Computed values

Crystal & Symmetry & Case & Functional & Result \\
\hline
SrNiCu2Ga4 & R-3m & Zn substituting for Ni, 1 in 4 & SG4 & density of states within about 0.4 eV of the Fermi level 0.340 states/eV per atom \\
rhombohedral RaSrBr4 & R-3m, No. 166 & Bi substituting for Sr (Bi_Sr), 1 in 4 & DFT-r2SCAN & substitution energy 6.62 eV \\
orthorhombic GeSi2 & Fmmm, No. 69 & - & r2SCAN+rVV10 & calculated widest gap near the Fermi level 0.259 eV; calculated gap between filled and empty levels 0.259 eV \\
tetragonal Au12Ag3Ga & P4/mmm, No. 123 & neutral vacancy on the Au sublattice (V_Au) (site 3 of 5), 32-atom cell & DFT-r2SCAN & mean outward shift of the defect site's first shell of neighbours -0.030 Å; largest shift of a host atom 0.069 Å \\
ZrTa2Nb3 & P4/mmm & neutral Zr vacancy, 24-atom cell & DFT-r2SCAN & density of states within about 0.4 eV of the Fermi level 1.354 states/eV per atom \\
Sr3In11 & C2/m & Pb substituting for In (10-fold site), 1 in 22 & DFT-PBEsol & lattice constant a 12.26 Å; lattice constant b 14.33 Å; lattice constant c 4.837 Å; mean distance from the doped site to its 10 nearest neighbours 3.302 Å; change in volume per atom 1.101 % \\
MgZn2S2Te & Imm2 & (100) surface, 6.0 Å film & DFT-HSE06 & electron affinity 3.15 eV \\
monoclinic Na5InS4 & P2_1/m, No. 11 & neutral interstitial S (S_i), 40-atom cell, from the pure elements & MACE-MPA-0 (machine-learned potential) & defect formation energy 0.59 eV \\